Computed values

orthorhombic Pd$_{6}$AuCu$_{2}$Sn$_{3}$ (space group #47); GGA-PBEsol (remark: without LO-TO splitting); highest zone-center phonon frequency 203 cm⁻¹
trigonal Mn$_{3}$Co$_{3}$Ni$_{4}$ (space group #156); GGA-PBEsol; density 9.284 g/cm³; mean distance to the nearest neighbour 2.401 Å; lattice constant a 2.454 Å; lattice constant c 19.77 Å; mean distance from the Mn site to its 12 nearest neighbours 2.426 Å